Calculated properties

| Formula | Space group | System | Method | Result |
|---|---|---|---|---|
| CSe | Pnma | at 1.5 GPa | HSE06+D3 | theoretical smallest direct gap 3.348 eV |
| Ti3Nb2HfN6 | P312 | - | MACE-MPA-0 (machine-learned potential) | shear modulus (Hill average) 133.5 GPa; Young's modulus (Hill average) 347.6 GPa; elastic constant C11 473.3 GPa; elastic constant C12 172.9 GPa; elastic constant C13 196.8 GPa; elastic constant C33 570.6 GPa |
| Ba2PbF6 | Immm | +1.6% biaxial strain in the (010) plane, other dimensions held | SevenNet-l3i5+D3(BJ) (machine-learned potential) | lowest optical phonon at the zone centre (negative if imaginary) -53.10 cm⁻¹ |
| GaIn3Au4Hf4 | P-43m | - | DFT (PBEsol) | bulk modulus 129 GPa |
| TiP4 | C2/m | - | rSCAN | density of states within about 0.2 eV of the Fermi level 0.481 states/eV per atom |
| IrLaAs | I4_1md | under biaxial strain of -1% in the (100) plane | DFT (PBEsol) | volume 21.4 Å³/atom |
| Mg3Al | Fm-3m | - | AM05 | volume 20.7 Å³/atom |
| MoMgN2 | P6_3/mmc | +1% [0001] uniaxial strain | BEEF-vdW | theoretical band gap 0.86 eV |